ZnGa₂ [P4/mmm, #123] by DFT (r2SCAN) -> formation energy 0.07 eV per atom